First-principles data

At the HSE level, a Ge atom occupying a P lattice site (site 3 of 4) in rhombohedral InAl6P4As3 (space group R3m, #160) (1 of 12 replaced) (remark: doubtful: it includes the strain energy of another functional's geometry) shows a substitution energy of 2.45 eV.

At the HSE level, orthorhombic Hf3CuC (space group Cmcm, #63) (remark: doubtful: it includes the strain energy of another functional's geometry) shows an energy of formation of -0.53 eV/atom.

According to SOGGA, tetragonal ordered Mg2Sc3Hf0.5Zr0.5 (space group I4/mmm, #139) has a volume of 22.8 Å³/atom.

According to GGA-PBEsol, a neutral Ti interstitial in Mg7TiH16 (space group Fm-3m) (24-atom cell, from the pure elements) has a defect formation energy of 0.56 eV.

At the GGA-PBEsol level, a neutral Rh antisite on the Mg site in tetragonal MgTa4Rh5 (space group P4/mmm, #123) (40-atom simulation cell, with respect to the elemental phases) shows a defect formation energy of 1.41 eV.

According to GGA-PBEsol, the (100) surface of Mg5Ga4Al4 (space group I4/m) (7.7 Å film) has a work function of 3.82 eV.

According to DFT-LDA, a (001)-oriented slab of CrP4 (ca. 11 Å thick, outermost phosphorus exchanged for antimony) has a density of states within about 0.2 eV of the Fermi level of 0.509 states/eV per atom.

According to r2SCAN+SOC, Mg substituting for Na (4-fold site) in Na10SrSn12 (space group I-43m) (1 in 20) (remark: doubtful: it includes the strain energy of another functional's geometry) has a substitution energy of 0.82 eV.

At the r2SCAN+D3(BJ) level, a nanosheet of triclinic GaSe2 (space group P-1, #2) (2L) shows a mean electron mass of 0.30 m_e.

At the HSE level, the (010) surface of Na3ErCl6 (space group P21/c) (7.3 Å film) shows an electron affinity of 2.83 eV.

According to rVV10, a neutral Se vacancy (site 3 of 3) in Ga8Te4Se3S (space group P1) (32-atom cell, from the pure elements) has a defect formation energy of 2.59 eV.

According to rev-vdW-DF2, Sn4SeS3C4N4F4 (space group Pm) has a volume of 19.7 Å³/atom.